Calculated properties

| formula | symmetry | system | method | remark | result |
|---|---|---|---|---|---|
| TlNbI3Br2Cl | P1 | - | G0W0 from r2SCAN (with r2SCAN's spin-orbit coupling added) | - | calculated spin-orbit-corrected G0W0 minimum direct gap 1.66 eV; calculated ΔEg (direct minus fundamental, SOC-corrected G0W0) 0.02 eV |
| 3R-copper(I) gallium oxide | - | temperature: 300 | Boltzmann equation in r2SCAN | - | average phonon broadening relative to mode frequency at 300 K from the BTE with the r2SCAN functional 1.71 %; off-diagonal share of the lattice thermal conductivity at 300 K from r2SCAN Boltzmann transport 0.48 % |
| Nb2CH2 | Fdd2 | - | r2SCAN meta-GGA | - | magnetization M 0.00 μB per atom |
| Re2IrAl2 | I4/mmm | (001) surface | r2SCAN meta-GGA | - | work function φ 4.21 eV |
| Mo4Sc3LuC8 | P-3m1 | - | r2SCAN meta-GGA | - | highest Γ-point phonon frequency without LO–TO splitting 647 cm⁻¹ |
| Cu2Se3 | Fdd2 | - | r2SCAN+rVV10 | - | V/N 20.3 Å^3/atom |
| antiperovskite Li3SeF | - | - | HSE06 hybrid DFT | - | enthalpy of formation -2.00 eV per atom |
| SnCuHf | P6_3mc | - | r2SCAN, from the Fermi surface | - | ⟨ωp⟩ 3.35 eV |
| AlMg2Sc3B12 | P6/mmm | - | r2SCAN meta-GGA | - | shear modulus 140 GPa; tensile modulus 334 GPa |
| Lu2O4 | C2/m | - | r2SCAN meta-GGA | - | lattice thermal conductivity along the most conductive direction at 300 K (BTE, r2SCAN) 22.57 W/m·K; increase in κL from natural abundance to isotopically pure at 300 K in r2SCAN 0 % |
| V3AlO6F2 | Pmma | temperature: 300 | Boltzmann equation in the hybrid HSE06 | without scattering by spins | average κL at 300 K (HSE06, BTE) 19.21 W/m·K; smallest principal value of the lattice thermal conductivity tensor at 300 K (HSE06) 4.32 W/m·K; lattice thermal conductivity anisotropy κ_max/κ_min at 300 K (HSE06) 7.7 |
| HfOCl2 | Immm | - | r2SCAN+rVV10 | - | magnetization M 0.00 μB per atom |
| PtScLi | Cmcm | (010) surface | r2SCAN+rVV10 | - | surface energy γ 1.19 J/m^2 |
| Cu2Mg3H | I4/mmm | - | r2SCAN meta-GGA | - | density ρ 3.91 g/cc; energy above the lowest-energy combination of other phases 110 meV per atom; cohesive energy (E_coh) 2.58 eV per atom; density of states at the Fermi energy 0.23 per eV per atom |
| Si3O6At | C2/m | - | HSE06 hybrid DFT | - | calculated band gap 2.59 eV |
| Zn3TlRbO4 | C2 | - | r2SCAN meta-GGA | - | V/N 15.6 Å^3/atom |